Computed values

When TiRh3 in Pm-3m is calculated with RPBE (remark: not checked against measurements), the electron-phonon coupling parameter is 0.426, the transport electron-phonon coupling constant λtr is 0.435 and the logarithmic average phonon frequency ω_log is 19.2 meV.
We ran r²SCAN on hexagonal NbS in P6̄m2 (remark: not checked against measurements) and found that its electron-phonon coupling parameter is 0.606, its electron–phonon transport coupling parameter λtr for current along a is 0.680, its c-axis transport electron–phonon coupling constant is 0.639 and its logarithmic average phonon frequency ω_log is 23.5 meV.